First-principles data

With DFT-LDA, we obtain for orthorhombic Mo2RhIr (space group No. 47) (remark: doubtful) an electronic density of states near the Fermi level (within about 0.2 eV) of 0.506 states/eV per atom. With vdW-DF3-opt2, we obtain for tetragonal Ag2BiGaSe4 (space group No. 82) an electron effective mass m* of 0.39 mₑ. Calculations on CdSiPBi (space group I212121) with r²SCAN yield a mean atomic volume of 27 Å³/atom. With PET-OMAD-S+D3(BJ) (machine-learned potential), we obtain for rhombohedral ZrS2 (space group No. 166) (+0.5% (0001) biaxial strain) a mean atomic volume of 21 Å³/atom. Calculations on rhombohedral Be3HgS3Se (space group No. 160) with BEEF-vdW (remark: without LO-TO splitting) yield a maximum zone-center phonon frequency (no LO-TO splitting) of 608 1/cm. Calculations on monoclinic Sr2GeS4 (space group No. 11) with DFT-LDA yield a mean atomic volume of 24 Å³/atom. Calculations on Li2SnI6 (space group R-3) with vdW-DF3-opt2 yield a formation energy from the elements of -1.0 eV/atom. With optB86b-vdW, we obtain for hexagonal Ca2Cu2AsSb (space group No. 187) (-1.2% (10-10) biaxial strain) an electronic density of states near the Fermi level (within about 0.2 eV) of 0.184 states/eV per atom. Calculations on Cd4S3Te (space group Pm) with PET-OMat-S+D3(BJ) (machine-learned potential) yield a Debye temperature from elastic constants of 184.8 K. Calculations on tetragonal MnAg2AuS4 (space group No. 121) with HSE (remark: doubtful: the cell and its end members may not have kept one structure) yield a mixing enthalpy with respect to I-42m MnAg3S4 and I-42m MnAu3S4 of -10.04 meV/atom. Calculations on monoclinic MgZnPoTe (space group No. 9) with r²SCAN yield an electron effective mass m* of 0.11 mₑ. Calculations on tetragonal Ti3Zn2Ga (space group No. 123) with HSE (remark: doubtful: it includes the strain energy of another functional's geometry) yield a formation energy from the elements of -0.3 eV/atom. Calculations on trigonal AgAlTe2 (space group No. 156) with HSE yield a formation energy from the elements of -0.4 eV/atom. Calculations on orthorhombic SrCaZnGa (space group No. 38) with SCAN yield an electronic density of states near the Fermi level (within about 0.2 eV) of 0.746 states/eV per atom and a Fermi-surface average of v_F of 3.972 10⁵ m/s. Calculations on Sc2IrAg (space group P4/mmm) with rMS-RPBEl yield a formation energy from the elements of -0.6 eV/atom. With r²SCAN, we obtain for rhombohedral ScGaAl2N4 (space group No. 160) (+1.5% (0001) biaxial strain) a (0001) out-of-plane strain of -0.670 %.